formula & space group & expt. & method & result \\
\hline
Sr6TeSe2S3 & C2/m & - & r2SCAN+rVV10 & formation energy per atom -2.35 eV atom⁻¹ \\
CrFe2Pt & P4/mmm & - & r2SCAN + spin-orbit coupling & magnetic anisotropy constant K 10.8 MJ/m³; anisotropy energy E_ani 1.2 meV per magnetic atom; magnetic anisotropy field HK 63 T; magnetic hardness parameter κ 8.59; theoretical (BH)_max 37 kJ/m³; spin part of the magnetisation 0.43 T \\
Ta2RuPt6 & No. 12 & - & DFT-r2SCAN & L* 80; CIELAB a* (+ red, − green) 2; CIELAB yellow-blue coordinate b* 0.00; C* value in CIELAB color space 2 \\
YNiAl3 & No. 62 & - & DFT-r2SCAN & DOS(EF) 0.37 per eV per atom \\
Mn2Fe3Al3 & No. 71 & - & DFT-r2SCAN & elastic stiffness constant C11 187 GPa; elastic stiffness constant C12 88.7 GPa; elastic stiffness constant C13 69.0 GPa; elastic stiffness constant C22 133 GPa; elastic stiffness constant C23 135 GPa; elastic stiffness constant C33 157 GPa \\
ordered Sr0.5Ca1.5Zn & No. 99 & - & DFT-r2SCAN & 3d orbital population per Zn atom (occupied states) 10; barycentre of the filled part of the Zn 3d band referenced to the Fermi energy -7.13 eV \\
MgRh2SnO6 & No. 146 & - & r2SCAN shifted to the HSE06 gap & lowest photon energy with direct absorption coefficient α_dir ≥ 1 μm⁻¹ 3.13 eV; calculated absorption threshold measured from the band-gap energy 0.08 eV; lowest photon energy with direct absorption coefficient α_dir ≥ 10 μm⁻¹ 3.29 eV; α_dir(589 nm) 0.00 per μm; limiting efficiency of a 0.5-micrometre-thick solar cell based on the direct absorption spectrum 3.3 % \\
LaNi4Ir & Cmmm & - & DFT-r2SCAN & m(La) -0.06 Bohr magnetons; m(Ir) 0.20 Bohr magnetons \\
TaNb3Ga2B2 & P3m1 & - & DFT-r2SCAN & L* 73; CIELAB a* (+ red, − green) 2; CIELAB yellow-blue coordinate b* -2; C* value in CIELAB color space 3 \\
Y6PdGe2 & P-62m & - & DFT-r2SCAN & plasma frequency ωp 1.78 eV; rms band velocity at the Fermi level 2.05 ×10⁵ m/s; ρλ 38.2 ×10⁻¹⁶ Ω m²; ωp,min 1.16 eV; largest intraband plasma frequency 2.60 eV; figure of merit ρλ along the optimal transport axis 20.3 ×10⁻¹⁶ Ω m² \\
NiIrSe4 & No. 12 & - & r2SCAN+rVV10 & mean Bader charge on nickel atoms 0.49 e; mean Bader charge on iridium atoms 0.24 e; mean Bader charge on selenium atoms -0.18 e \\
LiBiCu2O4 & No. 129 & - & r2SCAN+U & formation energy per atom -1.24 eV atom⁻¹ \\
YTi5 & No. 189 & - & DFT-r2SCAN & DOS(EF) 0.90 per eV per atom \\
La6Ti3O5Se9 & C2/m & - & DFT-HSE06 & magnitude of the largest Ti magnetic moment within atomic spheres 0.64 Bohr magnetons \\
C10H8ClN3O2Zn & No. 2 & - & r2SCAN+rVV10 shifted to the HSE06 gap & static refractive index n(0) 1.81; electronic part of the relative permittivity (εel) 3.26; n(589 nm) 1.86; birefringence Δn at long wavelengths 0.413; refractive-index anisotropy at 589 nm 0.490; V-number 18 \\
Ag2AlBSe4 & I-4 & - & DFT-HSE06 & calculated smallest direct band-gap energy Eg,dir 2.41 eV; calculated band gap including spin-orbit coupling 2.35 eV \\
CrF3 & Pm-3m & CrF3 (rhombohedral VF3 type, R-3c): ordered moment = 3 μB (for Cr, neutron diffraction) & r2SCAN+U & max. atomic-sphere spin moment ms 2.39 Bohr magnetons \\
Y3RhIr2Zn3 & No. 189 & - & DFT-r2SCAN & plasma frequency ωp 3.76 eV; rms band velocity at the Fermi level 5.00 ×10⁵ m/s; ρλ 18.6 ×10⁻¹⁶ Ω m²; ωp,min 3.68 eV; largest intraband plasma frequency 3.93 eV; figure of merit ρλ along the optimal transport axis 15.0 ×10⁻¹⁶ Ω m² \\
LaAu10Al2 & No. 69 & - & DFT-r2SCAN & 3p orbital population per Al atom (occupied states) 2.5; barycentre of the filled part of the Al 3p band referenced to the Fermi energy -4.76 eV \\
SrCaRh2Zn & No. 44 & - & DFT-r2SCAN & dip position in the reflection spectrum 460 nm; reflectivity at the dip wavelength 42 % \\
HfZr2Ni2Rh2As4 & No. 6 & - & DFT-r2SCAN & EFG tensor eigenvalue Vzz for Hf -12.0 ×10²¹ V/m²; EFG asymmetry (Hf) 0.83; unsigned quadrupole coupling constant (QCC) of Hf 975 MHz; position of the highest-frequency peak in the hafnium NQR spectrum 193 MHz \\
Ca3Pt2In3 & P-62m & - & DFT-r2SCAN & imaginary part of the interband dielectric function at 0.5 eV 124; imaginary part of the interband dielectric function at 0.75 eV 45; imaginary part of the interband dielectric function at 1 eV 29; imaginary part of the interband dielectric function at 1.25 eV 22; imaginary part of the interband dielectric function at 1.5 eV 13; imaginary part of the interband dielectric function at 2 eV 10 \\
Ta3Mo2Ir & No. 65 & - & DFT-r2SCAN & mean Bader charge on tantalum atoms 0.93 e; mean Bader charge on molybdenum atoms -0.50 e; mean Bader charge on iridium atoms -1.79 e \\
LiAcNH & No. 129 & - & DFT-r2SCAN & unsigned quadrupole coupling constant (QCC) of H 0.0062 MHz; position of the highest-frequency peak in the hydrogen NQR spectrum 0.0046 MHz \\
Ca8Mn5Ti3O23 & No. 25 & - & r2SCAN+U & DOS(EF) 0.035 per eV per atom \\
CaCo2Si & No. 166 & - & DFT-r2SCAN & R(450 nm) 45 %; R(550 nm) 46 %; R(633 nm) 52 %; R(650 nm) 52 % \\
RbMgPuSe3 & No. 63 & - & r2SCAN+rVV10 & EFG tensor eigenvalue Vzz for Rb 0.48 ×10²¹ V/m²; EFG asymmetry (Rb) 0.82; unsigned quadrupole coupling constant (QCC) of Rb 1.54 MHz; position of the highest-frequency peak in the rubidium NQR spectrum 0.854 MHz; EFG tensor eigenvalue Vzz for Mg -1.24 ×10²¹ V/m²; EFG asymmetry (Mg) 0.25 \\
Sc2Zn3Ge & No. 69 & - & DFT-r2SCAN & 3d orbital population per Sc atom (occupied states) 2.2; barycentre of the filled part of the Sc 3d band referenced to the Fermi energy -1.86 eV; 3d orbital population per Zn atom (occupied states) 9.9; barycentre of the filled part of the Zn 3d band referenced to the Fermi energy -7.63 eV; 4s orbital population per Ge atom (occupied states) 1.5; barycentre of the filled part of the Ge 4s band referenced to the Fermi energy -9.19 eV \\
Zr3NbRu2 & P4/mmm & - & DFT-r2SCAN & mean Bader charge on zirconium atoms 1.29 e; mean Bader charge on niobium atoms -0.67 e; mean Bader charge on ruthenium atoms -1.60 e \\
LaMgRh4 & No. 216 & - & DFT-r2SCAN & EFG tensor eigenvalue Vzz for La 0.00 ×10²¹ V/m²; EFG tensor eigenvalue Vzz for Mg 0.00 ×10²¹ V/m²; EFG tensor eigenvalue Vzz for Rh -3.57 ×10²¹ V/m²; EFG asymmetry (Rh) 0.00 \\
NiPd6Cu5 & No. 65 & - & DFT-r2SCAN & product of resistivity and electron mean free path along the least favourable axis 15.9 ×10⁻¹⁶ Ω m²; spin polarization of the current 35 % \\
Rb2Tl2Se2S & No. 12 & - & DFT-HSE06 & calculated E_gap 0.47 eV \\